Calculated properties

crystal & system & method & remark & E_vac − E_VBM averaged over both surfaces [eV] & mean electron affinity of the two faces [eV] & calculated VBM–CBM gap (counting any surface states) [eV] \\
\hline
substrate-free HfO₂ film 6 cation layers thick, cut parallel to the (010) plane of the monoclinic P21/c crystal & peroxide-type oxygen adsorption on both sides, 2 O per side per 26 Å² cell & r2SCAN+rVV10 & not checked against measurements; the k-mesh can miss a band edge & 7.76 & 3.92 & 3.83 \\